Computed values

1. orthorhombic MoPd<sub>3</sub>Rh<sub>5</sub> (space group No. 44): MACE-MPA-0 (machine-learned potential) shear sound speed (polycrystalline) 2.954 km s⁻¹, θ<sub>D</sub>^el 401.2 K
2. tetragonal InAl<sub>2</sub>NP<sub>2</sub> (space group No. 119): GGA-PBEsol shear sound speed (polycrystalline) 3.380 km s⁻¹, θ<sub>D</sub>^el 432.0 K
3. Sr2MgSb2 (space group Cmc21): GGA-PBEsol shear sound speed (polycrystalline) 2.101 km s⁻¹, θ<sub>D</sub>^el 216.5 K
4. Be6CdHgS8 (space group F-43m): PET-MAD-S 1.6 (machine-learned potential) shear sound speed (polycrystalline) 3.209 km s⁻¹, θ<sub>D</sub>^el 415.1 K
5. orthorhombic LiAgCuPS<sub>4</sub> (space group No. 39): PET-OMat-S+D3(BJ) (machine-learned potential) shear sound speed (polycrystalline) 2.090 km s⁻¹, θ<sub>D</sub>^el 264.1 K
6. orthorhombic Sc<sub>8</sub>Si<sub>4</sub>CN (space group No. 65): MACE-MPA-0 (machine-learned potential) shear sound speed (polycrystalline) 4.231 km s⁻¹, θ<sub>D</sub>^el 533.1 K
7. monoclinic Ba<sub>2</sub>Sr<sub>4</sub>N<sub>3</sub>H<sub>3</sub> (space group No. 12): GGA-PBEsol shear sound speed (polycrystalline) 2.270 km s⁻¹, θ<sub>D</sub>^el 276.9 K
8. Zn4In4GaGe3 (space group P1): SevenNet-l3i5 (machine-learned potential) (remark: doubtful: it relaxed to a cell whose proportions differ from the given one's by over 8%) shear sound speed (polycrystalline) 1.071 km s⁻¹, θ<sub>D</sub>^el 131.1 K